HSE06 at r2SCAN's lattice gives aluminum replacing silicon neighboring carbon replacing nitrogen in sinoite (Si2N2O) (charge state 0, C1 symmetry) a mean distance from C to 2 Si neighbours (for the defect's C) of 1.832 Å.